Calculations on a vacuum-separated HfO2 (010) slab containing 6 cation planes and constructed from the non-centrosymmetric orthorhombic structure (space group Pca2_1) (polar axis c, with 1 HF taken up on each face per 26 Å² cell) with LDA on r2SCAN+rVV10 geometries (remark: not checked against measurements; the bare film is only metastable) yield a ΔE_ads per HF vs. the bare slab (exothermic if negative) of -2.647 eV.
With r2SCAN on r2SCAN+rVV10 geometries, we obtain for a free-standing (100) film of 6 cation layers cut from polar orthorhombic (Pca21) ZrO2 (polar axis c, with 2 × (O replaced by NH) on each face per 26 Å² cell) (remark: not checked against measurements; the bare film is only metastable) a substitution energy relative to the clean slab, per O replaced by NH, with NH3 as reactant and H2O as by-product (negative if exothermic) of 1.147 eV.
With r2SCAN on r2SCAN+rVV10 geometries, we obtain for a vacuum-separated Hf0.5Zr0.5O2 (001) slab containing 6 cation planes and constructed from the non-centrosymmetric orthorhombic structure (space group Pca2_1) (polar axis c, Hf and Zr in alternate planes, with 1 × (Cl⁻ added on the positive face and H⁺ added on the negative face) per 26 Å² cell) (remark: not checked against measurements; rough, as the bare film leaves this phase) a HCl adsorption energy per pair of charges placed on the faces, relative to the clean slab (negative if exothermic) of -0.956 eV.
With LDA on r2SCAN+rVV10 geometries, we obtain for an unsupported w-ZnO(0001) film (P6_3mc, 6 cation layers) (2×2 cell, with 3 × (Cl⁻ added on the positive face and H⁺ added on the negative face) per 36 Å² cell) (remark: not checked against measurements; unsure, as the film's gap is nearly or fully closed in r2SCAN+rVV10; includes the effect of the field from its faces' net charge; the bare film is only metastable) a HCl adsorption energy per pair of charges placed on the faces, relative to the clean slab (negative if exothermic) of -2.020 eV.